Calculated properties

## RbReO3 (Cmmm), (010) surface
r²SCAN results
surface formation energy: 0.27 J/m^2

## Nb$_{3}$Ir$_{2}$B$_{4}$ (niobium iridium boride) (No. 71), (101) surface
r²SCAN results
surface formation energy: 2.44 J/m^2

## Sc-Pd compound ScPd$_{2}$ (No. 139), (110) surface
r²SCAN results
surface formation energy: 1.24 J/m^2

## ScInSe$_{3}$ (scandium indium selenide) (No. 160), (11-20) surface
r2SCAN+rVV10 results
surface formation energy: 0.77 J/m^2

## chromium germanium carbide MAX phase (10-11) surface (No. 194)
GGA-PBEsol results
surface formation energy: 1.92 J/m^2

## Sr$_{11}$CaGdBi$_{11}$Cu$_{12}$S$_{36}$ (011) surface (No. 6)
r²SCAN results
surface formation energy: 0.39 J/m^2

## MgGa$_{2}$SiN$_{4}$ (112) surface (No. 121)
r²SCAN results
remark: may be polar
surface formation energy: 2.77 J/m^2

## MnMoN$_{2}$ (manganese molybdenum nitride) (No. 194), (10-13) surface
r²SCAN results
remark: perhaps lowered by a distortion
surface formation energy: 2.19 J/m^2

## Sr2YGa2S6F (P-421m), (101) surface
r2SCAN+rVV10 results
surface formation energy: 0.62 J/m^2

## Th$_{2}$O$_{2}$S (10-13) surface (No. 164)
GGA-PBEsol results
surface formation energy: 1.02 J/m^2

## Pt7IrO15F (P32), (01-11) surface
r²SCAN results
surface formation energy: 1.66 J/m^2

## Ba$_{2}$CuInS$_{4}$ (barium copper indium sulfide) (No. 82), (101) surface
r²SCAN results
remark: perhaps lowered by a distortion
surface formation energy: 0.40 J/m^2

## Hf$_{8}$N (hafnium nitride) (No. 164), (02-21) surface
r²SCAN results
surface formation energy: 2.04 J/m^2

## monoclinic TaCuTl2Te4 (C2/c), (001) face
r2SCAN+rVV10 results
surface formation energy: 0.20 J/m^2

## hR24-WB3 (R-3m), (11-23) surface
GGA-PBEsol results
surface formation energy: 3.19 J/m^2

## La$_{3}$CTe (211) surface (No. 221)
r2SCAN+rVV10 results
surface formation energy: 0.75 J/m^2

## BaLaTi2O5N (Pmc21), (201) surface
r²SCAN results
surface formation energy: 1.14 J/m^2

## scheelite-type lutetium orthovanadate (112) surface
r²SCAN results
surface formation energy: 1.06 J/m^2

## Mg-Ag compound Mg$_{5}$Ag$_{9}$ (No. 8), (31-2) surface
LDA results
surface formation energy: 1.08 J/m^2

## Ca$_{6}$TiO$_{8}$ (calcium titanium oxide) (No. 225), (210) surface
r²SCAN results
surface formation energy: 1.22 J/m^2

## molybdenum trioxide (10-11) surface (No. 159)
r2SCAN+U results
surface formation energy: 0.44 J/m^2

## Nb$_{4}$BS$_{4}$ (110) surface (No. 140)
r²SCAN results
surface formation energy: 0.01 J/m^2

## Zr2W3Os (R-3m), (11-20) surface
r²SCAN results
surface formation energy: 3.01 J/m^2

## Mg$_{11}$BeSi$_{12}$As$_{24}$ (1-11) surface (No. 1)
r²SCAN results
surface formation energy: 0.86 J/m^2